{"formula": "tetragonal Ta4Mo3", "sg": "#139", "case": "-1% uniaxial strain along [100]", "xc": "DFT (PBEsol)", "R at 589 nm [%]": 56.58, "n(589 nm)": 3.454, "Im(ñ) at 589 nm": 3.462, "n(193 nm)": 1.013, "Im(ñ) at 193 nm": 3.189}
{"formula": "Rb4HgP2", "sg": "R-3m", "xc": "vdW-DF-cx", "formation energy [eV/atom]": -0.49}